Computed values

WMoS2Se2, ultrathin sheet by PBE => m_e* 0.44 m_0
θ-alumina by PBE => m_e* 0.37 m_0